- n = 3 Ruddlesden-Popper Ca4Ti3O10: r2SCAN static εr 197.1
- Al3 O6 Sc1 in Cm, monoclinic: r2SCAN static εr 10.1
- Cu4 S4 Ti1 in I-42m, tetragonal: r²SCAN+rVV10 static εr 10.1
- Br3 Cl5 Na1 Nb1 in P1, triclinic: r²SCAN+rVV10 static εr 12.8